First-principles data

At the GGA-PBEsol level, triclinic CdIn$_{7}$P$_{4}$As$_{3}$Sb (P1, #1) (two solute atoms near each other) shows a calculated HOMO-LUMO energy gap ΔE$_{HL}$ of 0.000 eV.
At the HSE level, a Co atom occupying a Si lattice site (Co$_{Si}$) in orthorhombic Ir$_{2}$Si (Pnma, #62) (1 in every 8 substituted) shows an energy of substitution of 1.87 eV.
At the MS1 level, orthorhombic SrSO$_{2}$ (Aea2, #41) shows a formation energy from the elements of -1.98 eV per atom.
According to MS1, a Hf atom occupying a vanadium lattice site (Hf$_{V}$) (site 1 of 2) in indium orthovanadate-I (1 in every 4 substituted) (remark: doubtful) has a calculated widest band gap in the vicinity of the Fermi level of 1.866 eV.
At the GGA-PBEsol level, tetragonal MgCoGe (P4/nmm, #129) shows an electronic density of states near the Fermi level (within about 0.2 eV) of 0.600 states/eV per atom.
According to r²SCAN, tetragonal Fe$_{5}$Co$_{3}$PdNi (P4mm, #99) (remark: doubtful: it relaxed to a cell whose proportions differ from the given one's by over 8%) has a mean atomic volume of 12.0 Å3/atom.
According to HSE, tetragonal Cs$_{2}$Lu$_{2}$Bi$_{2}$S (I4/mmm, #139) has an electronic density of states near the Fermi level (within about 0.4 eV) of 0.216 states/eV per atom.
According to r²SCAN, a vanadium atom occupying a Nb lattice site in trigonal TaNbC (P3m1, #156) (dopant: V, 11.1%) has a cell parameter a of 3.110 Å, a c-axis lattice parameter of 4.944 Å, an average distance from the dopant site to its 3 nearest neighbors of 2.112 Å and a per-atom volume change ΔV/V$_{0}$ of -1.211 %.